Computed values

hexagonal zirconium boride (ZrB₂) (P6/mmm), substitutional Cu on the B site; RPBE on r2SCAN geometries (remark: not checked against measurements; may not be converged with the cell's size); defect formation energy of dissolved Cu, chemical potentials fixed by bulk Cu and bulk B 2.51 eV
Al1 C1 Ti2 (P6_3/mmc, No. 194), Cu_Al; optB86b-vdW on r2SCAN geometries (remark: not checked against measurements); defect formation energy of dissolved Cu, chemical potentials fixed by bulk Cu and bulk Al 1.45 eV
Y_i in amorphous W2N, relaxed from the largest voids, site-averaged; DFT-r2SCAN (remark: not checked against measurements; a learned potential made the glass; the glass settled further at some sites); dissolution energy relative to bulk Y -1.67 eV
ruthenium (P6_3/mmc, No. 194), B_i, B in its ground-state site, adjacent to 6 Ru, reference state: alpha-rhombohedral boron; PBEsol on rescaled r2SCAN geometries (remark: the same calculation in r2SCAN missed its lab check on heats of solution); energy of solution ΔE_sol (ZPE not included) 1.03 eV
amorphous SiBCN containing 8 atomic percent hydrogen (modeled as Si28B24N54C8H10), one H2 molecule, most stable site in a single supercell, center 2.53 Å from the nearest unperturbed host atom, shortest guest–host distance d(H–H) = 2.51 Å; rev-vdW-DF2 on r2SCAN+rVV10 geometries (remark: not checked against measurements; the glass is a bond-switching model; for the intact gas, which may also react with the glass); binding energy of the dissolved species in the host (free gas as zero, negative if bound) -0.19 eV
Mo_i in amorphous Nb2O5, charge state q = +2, electron chemical potential at midgap, average over the cells' most stable sites; PBEsol on r2SCAN geometries (remark: not checked against measurements; a learned potential made the glass); dissolution energy relative to bulk Mo -1.47 eV; solution energy relative to a free Mo atom -8.59 eV
titanium disilicide (Fddd, No. 70), N_i, energetically preferred site, N with 2 Si and 1 Ti neighbors, referenced to N2 gas; RPBE on rescaled r2SCAN geometries (remark: not checked against measurements); energy of solution ΔE_sol (ZPE not included) 1.04 eV; zero-point-corrected dissolution energy (zero-point term from r²SCAN) 1.07 eV
platinum dialuminide (Fm-3m, No. 225), N bound to the Pt vacancy, N coordinated by 4 Al, vacancy formation energy included, N referenced to N2 gas and removed Pt to elemental Pt; PBEsol on rescaled r2SCAN geometries (remark: not checked against measurements); energy of solution ΔE_sol (ZPE not included) 2.19 eV; zero-point-corrected dissolution energy (zero-point term from r²SCAN) 2.19 eV
Mo_i in a-SiBCN:H (8% H), charge state q = +1, electron chemical potential at midgap, average over the cells' most stable sites; PBEsol on r2SCAN geometries (remark: not checked against measurements; the glass is a bond-switching model; the guest binds to a flaw of the glass in some cells; the glass settled further in some cells; this method may prefer other sites); dissolution energy relative to bulk Mo 1.23 eV; solution energy relative to a free Mo atom -5.89 eV
amorphous SiO2 of ordinary density, built by bond switching, one CO molecule, at one cell's lowest site, centred 3 Å from the nearest atom of the undisturbed glass, closest contact C to O 2.97 Å; r2SCAN on r2SCAN+rVV10 geometries (remark: not checked against measurements; the glass is a bond-switching model); binding energy of the dissolved species in the host (free gas as zero, negative if bound) -0.08 eV
ZrN (Fm-3m), Ag on Zr's site; RPBE on r2SCAN geometries (remark: not checked against measurements); defect formation energy of dissolved Ag, chemical potentials fixed by bulk Ag and bulk Zr 4.77 eV
IrSi (Pnma), C trapped at a vacancy of Si, C next to 4 Ir, including the vacancy's formation, C taken from diamond, removed Si referred to the pure element; RPBE on rescaled r2SCAN geometries (remark: not checked against measurements); energy of solution ΔE_sol (ZPE not included) 3.89 eV
titanium (P6_3/mmc, No. 194), Si_i; RPBE on r2SCAN geometries (remark: not checked against measurements); dissolution energy of Si, referenced to bulk Si 0.86 eV
molybdenum disilicide (I4/mmm, No. 139), Li_Si, chemical potentials bounded by the elemental phases or spontaneous vacancy formation, competing compounds not considered; RPBE on r2SCAN geometries (remark: not checked against measurements; may not be converged with the cell's size); E_sol(Li), Mo-rich, μ_Li = E_bulk(Li) 0.18 eV; E_sol(Li), Si-rich, μ_Li = E_bulk(Li) 0.87 eV
single Zn impurity in OSG (SiCOH) with a CH3/Si ratio of 1, charge state q = 0, lowest-energy site per supercell, averaged over supercells; HSE06 on r2SCAN geometries (remark: not checked against measurements; the glass is a bond-switching model); solution energy relative to a free Zn atom 0.17 eV
tantalum nitride (P-6m2, No. 187), Al_Ta; PBEsol on r2SCAN geometries (remark: not checked against measurements); defect formation energy of dissolved Al, chemical potentials fixed by bulk Al and bulk Ta 2.50 eV
ditantalum nitride (P-31m, No. 162), Al_Ta, chemical potentials bounded by the elemental phases or spontaneous vacancy formation, competing compounds not considered; RPBE on r2SCAN geometries (remark: not checked against measurements); E_sol(Al), Ta-rich, μ_Al = E_bulk(Al) 1.28 eV; E_sol(Al), N-rich, μ_Al = E_bulk(Al) 0.11 eV
Cu_i in amorphous WSi2, relaxed from the largest voids, site-averaged; PBEsol on r2SCAN geometries (remark: not checked against measurements; a learned potential made the glass); dissolution energy relative to bulk Cu -0.10 eV
an extra Rh atom in hydrogenated amorphous silicon carbonitride (SiCN:H) with 39% H, charge -1, Fermi level at mid-gap, mean over cells' lowest sites; r2SCAN+rVV10 on r2SCAN geometries (remark: not checked against measurements; the glass is a bond-switching model); dissolution energy relative to bulk Rh 1.66 eV; solution energy relative to a free Rh atom -4.13 eV
Al1 Ir1 (Pm-3m, No. 221), F_i, energetically preferred site, F with 2 Al and 2 Ir neighbors, HF as the F source, H2 released; PBEsol on rescaled r2SCAN geometries (remark: not checked against measurements; the real crystal is probably full of vacancies, unlike this ideal one); energy of solution ΔE_sol (ZPE not included) 4.78 eV; zero-point-corrected dissolution energy (zero-point term from r²SCAN) 4.74 eV
low-k organosilicate glass (SiCOH) with a 2:3 CH3:Si ratio (Si27C18O45H54 supercell), one NH3 molecule, min.-energy site, 1 cell, d(center–nearest atom) = 2.29 Å in pristine glass, min. contact d(N···Si) = 2.03 Å; rev-vdW-DF2 on r2SCAN+rVV10 geometries (remark: not checked against measurements; the glass is a bond-switching model); binding energy of the dissolved species in the host (free gas as zero, negative if bound) -0.47 eV
cobalt disilicide (Fm-3m, No. 225), Ti_i; PBEsol on r2SCAN geometries (remark: not checked against measurements); dissolution energy of Ti, referenced to bulk Ti -1.19 eV
Ru_i in amorphous MgSiO3, charge state q = +4, electron chemical potential at midgap, average over the cells' most stable sites; DD-PBE0 on r2SCAN geometries (remark: not checked against measurements; a learned potential made the glass); solution energy relative to a free Ru atom 0.57 eV
BPSG dielectric containing three boron and two phosphorus atoms per 14 silicon atoms (represented by Si28B6P4O75), one CO2 molecule, min.-energy site, 1 cell, d(center–nearest atom) = 2.8 Å in pristine glass, min. contact d(C···O) = 2.82 Å; PBE0-D3(BJ) on r2SCAN+rVV10 geometries (remark: not checked against measurements; the glass is a bond-switching model); binding energy of the dissolved species in the host (free gas as zero, negative if bound) -0.39 eV
Al2SiO5 (amorphous), one H2O molecule, min.-energy site, 1 cell, d(center–nearest atom) = 2.35 Å in pristine glass, min. contact d(H···O) = 1.55 Å; PBE0-D3(BJ) on r2SCAN+rVV10 geometries (remark: not checked against measurements; a learned potential made the glass; for the intact gas, which may also react with the glass); binding energy of the dissolved species in the host (free gas as zero, negative if bound) -1.10 eV
Si22C22O33H66 supercell representing low-k OSG (SiCOH) with one terminal methyl per Si, one NH3 molecule, min.-energy site, 1 cell, d(center–nearest atom) = 2.46 Å in pristine glass, min. contact d(H···O) = 2.27 Å; PBE0-D3(BJ) on r2SCAN+rVV10 geometries (remark: not checked against measurements; the glass is a bond-switching model); binding energy of the dissolved species in the host (free gas as zero, negative if bound) -0.36 eV
Mg_i in a-SiBCN:H (8% H), charge state q = 0, lowest-energy site per supercell, averaged over supercells; r2SCAN+rVV10 on r2SCAN geometries (remark: not checked against measurements; the glass is a bond-switching model; the guest binds to a flaw of the glass in some cells); dissolution energy relative to bulk Mg -3.24 eV; solution energy relative to a free Mg atom -5.06 eV
Nb2N (P-31m), interstitial Ag; DFT-r2SCAN (remark: not checked against measurements); dissolution energy of Ag, referenced to bulk Ag 6.68 eV
scandium trialuminide (Pm-3m, No. 221), Mn_Sc; DFT-r2SCAN (remark: not checked against measurements); defect formation energy of dissolved Mn, chemical potentials fixed by bulk Mn and bulk Sc 1.75 eV
titanium trialuminide (I4/mmm, No. 139), Ge_Ti, chemical potentials bounded by the elemental phases or spontaneous vacancy formation, competing compounds not considered; PBEsol on r2SCAN geometries (remark: not checked against measurements); E_sol(Ge), Ti-rich, μ_Ge = E_bulk(Ge) 2.57 eV; E_sol(Ge), Al-rich, μ_Ge = E_bulk(Ge) 0.96 eV
W2C (P-31m), H trapped at a vacancy of W, H next to 3 W and 1 C, including the vacancy's formation, H taken from H2 gas, removed W referred to the pure element; DFT-r2SCAN (remark: not checked against measurements); energy of solution ΔE_sol (ZPE not included) 1.27 eV; heat of solution with zero-point correction 1.33 eV
an extra Cu atom in amorphous Nb2O5, charge +2, Fermi level at mid-gap, mean over cells' lowest sites; DD-PBE0 on r2SCAN geometries (remark: not checked against measurements; a learned potential made the glass; the glass settled further in some cells); solution energy relative to a free Cu atom -4.12 eV